Simulation summary

When C36H22F10 (space group P-1, triclinic) is calculated with r²SCAN+rVV10, the electron effective mass m* is 2.70 m0.
When Rb2WF8 (space group Imm2) is calculated with DFT-r2SCAN, the electron effective mass m* is 19.00 m0.
We ran r²SCAN+rVV10 on C6H8Cl2F3N3 (space group Cmcm, orthorhombic) and found that its electron effective mass m* is 8.00 m0.
When ReBrCl3 (space group C2/m, monoclinic) is calculated with r²SCAN+rVV10, the electron effective mass m* is 3.30 m0.